Computed values

formula & symmetry & system & method & remark & surface energy per unit area [J m⁻²] \\
\hline
(10-10) TaWN surface & #157 & 4.5 Å thick & HSE06 & doubtful: it includes the strain energy of another functional's geometry & 2.76 \\